PBE run on Hf2Zr3Se10 (space group R-3m) finished: volumetric mass density = 7.043 g/cm3, average distance from each atom to its closest neighbor = 2.684 angstrom, lattice parameter a = 5.021 angstrom, c-axis lattice parameter = 46.01 angstrom, Se-site bond length averaged over the 4 nearest neighbours = 2.865 angstrom